Computed values

r2SCAN predicts that the (101) W<sub>5</sub>Mo<sub>4</sub> surface [I4/mmm, #139] (11.9 Å film) has a surface energy σ of 3.8 J/m^2.
r2SCAN gives ReW<sub>2</sub>Ni<sub>12</sub> [I4/m, #87] a cell volume per atom of 11 Å^3/atom.
HSE06 predicts that the (10-10) BaMgAu surface [P-62m, #189] (7.0 Å film) (remark: doubtful: it includes the strain energy of another functional's geometry) has a surface energy σ of 0.6 J/m^2.
PBEsol predicts that Mg substituting for Mn in MnFeAs [F-43m] (1 in 8) (remark: doubtful) has a ΔE<sub>sub</sub> of -0.1 eV.
optB88-vdW gives KIrTe<sub>2</sub> [C2/m, #12] a calculated band gap E<sub>g</sub> of 0.8 eV.
HSE06 predicts that the neutral V<sub>As</sub> defect (site 1 of 7) in ordered In<sub>0.375</sub>Al<sub>0.625</sub>P<sub>0.125</sub>As<sub>0.875</sub> [R3m, #160] (48-atom cell) (remark: doubtful: the k-mesh, or the interpolation on it, may be too coarse) has a net spin magnetisation per cell of 1 μB.
PBEsol predicts that Te substituting for Si in ilmenite-type ZnSiO3 [R-3] (1 in 8) has a calculated width of the largest electronic gap close to E<sub>F</sub> of 2.193 eV and a calculated highest occupied to lowest unoccupied eigenvalue gap of 2.193 eV.
PBEsol gives MgTaRh<sub>2</sub> [P4/mmm, #123] a min. optical phonon freq. at Γ (imag. as negative) of 108.6 cm-1.
TM predicts that Cd<sub>3</sub>Al<sub>2</sub>GaBi<sub>3</sub>Te<sub>3</sub> [Cm, #8] has a cell volume per atom of 33 Å^3/atom.
HSE06 gives the (100) YFe<sub>4</sub>Si<sub>2</sub> surface [P4<sub>2</sub>/mnm, #136] (3.5 Å film) (remark: doubtful) a spin polarization ratio near the Fermi energy of -34.84 %.
PBEsol+U predicts that Au substituting for Zn in Mg5ZnO6 [P4/mmm] (1 in 4) (remark: doubtful) has a net spin magnetisation per cell of 0.375 μB and a highest spin magnetic moment among all atomic sites of 0.172 μB.
PBEsol predicts that the (010) ordered Ga<sub>0.2</sub>Al<sub>0.8</sub>P<sub>0.2</sub>As<sub>0.8</sub> surface [Imm2, #44] (10.0 Å film) has a CBM depth below vacuum of 4.5 eV.
N12 gives Ta substituting for Ni in Ni2GeO4 [Fd-3m] (1 in 8) (remark: doubtful: the moment doesn't fit the electron count, so bands are partly filled on this k-mesh) a net spin magnetisation per cell of 11.18 μB and a highest spin magnetic moment among all atomic sites of 1.440 μB.
PBEsol predicts that F substituting for S (next to 1 Mo and 2 W) in WMoS2Se2 [Pmm2] (1 in 8) has a net spin magnetisation per cell of 1 μB and a highest spin magnetic moment among all atomic sites of 0.826 μB.
r2SCAN+rVV10 gives the (001) surface of Ru4Ni3 [C2/m] (15.2 Å film) a surface energy σ of 3.2 J/m^2.
PBEsol gives the neutral V<sub>In</sub> defect in ordered ZrPdAgIn<sub>0.5</sub>Al<sub>0.5</sub> [P-4m2, #115] (32-atom cell) a mean density of states in a window of roughly ±0.4 eV centred on E<sub>F</sub> of 0.498 states/eV per atom.
HSE06 gives the Ag<sub>Cu</sub> defect in stannite MgCu<sub>2</sub>SnS<sub>4</sub> (12.5% Ag) a calculated width of the largest electronic gap close to E<sub>F</sub> of 1.563 eV and a calculated highest occupied to lowest unoccupied eigenvalue gap of 1.563 eV. As measured, undoped MgCu2SnS4 (I-42m) has a band gap of 1.6 eV.
r2SCAN gives the In<sub>Zn</sub> defect in Zr<sub>5</sub>ZnSn<sub>3</sub> [P6<sub>3</sub>/mcm, #193] (1 in 4) a mean density of states in a window of roughly ±0.4 eV centred on E<sub>F</sub> of 0.669 states/eV per atom.
HSE06 predicts that the Na<sub>Mo</sub> defect in Mo (1 in 32) (remark: doubtful) has a mean density of states in a window of roughly ±0.4 eV centred on E<sub>F</sub> of 0.431 states/eV per atom.
PET-OMat-S (machine-learned potential) predicts that the (11-20) surface of ScInAl2N4 [P3m1] (6.6 Å film) has a surface energy σ of 1.4 J/m^2.
r2SCAN predicts that the (010) V<sub>3</sub>Cu surface [Cmmm, #65] (7.8 Å film) has a mean density of states in a window of roughly ±0.2 eV centred on E<sub>F</sub> of 1.010 states/eV per atom.
HSE06+D3(BJ) gives an atomically thin sheet of InSb<sub>2</sub>Se [R3m, #160] (1 layer) (remark: doubtful) a work function φ of 5.5 eV.
HSE06 gives the Ir<sub>Cd</sub> defect in Cu<sub>2</sub>CdSnTe<sub>4</sub> [I-42m, #121] (1 in 4) (remark: doubtful: the moment doesn't fit the electron count, so bands are partly filled on this k-mesh) a calculated highest occupied to lowest unoccupied eigenvalue gap of 0.000 eV, a net spin magnetisation per cell of 0.750 μB and a highest spin magnetic moment among all atomic sites of 0.390 μB.
r2SCAN gives the neutral V<sub>Ru</sub> defect (next to 9 Al, 1 Ni and 4 Ru) in Ru<sub>3</sub>NiAl<sub>6</sub> [Amm2, #38] (30-atom cell, from the pure elements) a ΔE<sub>f</sub> of 2.2 eV.